DFT results

thortveitite-type Zn₂P₂O₇ by GAM -> formation energy -1.9 eV per atom; vs lab value: Zn2P2O7 (C2/c): formation enthalpy -600 kcal/mol (single crystal, 298.15 K)
Ta4Pt3 (P6/mmm) by optB86b-vdW -> formation energy -0.5 eV per atom
Li₃AgSi₂O₆ (P2₁, #4) by SevenNet-0 (machine-learned potential) -> formation energy -2.2 eV per atom
Hg₄Br₃Cl₃I₂ (Fmm2, #42) by r2SCAN+D3(BJ) -> formation energy -0.7 eV per atom
SrNiGe₂ (R3̄m, #166) by r2SCAN+rVV10 (remark: doubtful: it includes the strain energy of another functional's geometry) -> formation energy -0.5 eV per atom
Ir₂B (P6₃/mmc, #194) by optPBE-vdW -> formation energy -0.1 eV per atom
PdAg₂ (P3̄m1, #164) by RPA@r2SCAN -> formation energy 0.0 eV per atom
Ag₂CaSiSSe₃ (Cm, #8) by DFT (LDA) (remark: doubtful: it includes the strain energy of another functional's geometry) -> formation energy -0.7 eV per atom
BaAgSbSe₃ (P2₁/m, #11) by DFT-PBEsol -> formation energy -0.8 eV per atom
Ca₆Ni₂PdIn₃ (Cmmm, #65) by DFT-HSE06 -> formation energy -0.3 eV per atom
inverse Heusler Mn₂CoSi by DFT-PBEsol -> formation energy -0.4 eV per atom
Ca₂RuPtO₆ (C2/m, #12) by DFT-PBEsol -> formation energy -1.8 eV per atom
TaSiC₂ (R3m, #160) by DFT-HSE06 (remark: doubtful: it includes the strain energy of another functional's geometry) -> formation energy 0.1 eV per atom
chalcopyrite ZnGeSb₂ (I4̄2d, #122) by DFT (LDA) -> formation energy 0.0 eV per atom
TaNi₄Cu (F4̄3m, #216) by WC (remark: doubtful: it includes the strain energy of another functional's geometry) -> formation energy -0.2 eV per atom
Sn2TiSe4Te2 (C2/m) by rev-vdW-DF2 (remark: doubtful: it relaxed to a cell whose proportions differ from the given one's by over 8%) -> formation energy -0.5 eV per atom
HgZnSTe (I212121) by r2SCAN+SOC (remark: doubtful: it includes the strain energy of another functional's geometry) -> formation energy -0.5 eV per atom
Al₃P₂As (Imm2, #44) by DFT (LDA) (remark: doubtful: it includes the strain energy of another functional's geometry) -> formation energy -0.6 eV per atom
Ta₂Mo₄C₃N₃ (P3m1, #156) by DFT-r2SCAN -> formation energy -0.4 eV per atom
Hf₃TaC₄ (I4/mmm, #139) by PET-OMat-S (machine-learned potential) -> formation energy -0.9 eV per atom
GaB₂N₂P (I4̄m2, #119) by PET-OMat-S (machine-learned potential) -> formation energy -0.3 eV per atom
RhAl3 (Pm-3n) by TM -> formation energy -0.6 eV per atom
AgCu₂Sn₂ (P6̄m2, #187) by DFT (LDA) -> formation energy 0.3 eV per atom
SrPdSn₂Si (I4mm, #107) by r2SCAN+rVV10 -> formation energy -0.6 eV per atom